At the DFT-PBEsol level, PbBi2S4 (R-3m) shows a crystallographic density D_x of 6.82 g/cm3. Experimentally, PbBi2S4 (galenabismuthite, Pnma) has a density of 7.04 g/cm³ (298 K).

According to rev-vdW-DF2, Lu2O2ICl (P4/nmm) has an E_f of -3.0 eV per atom.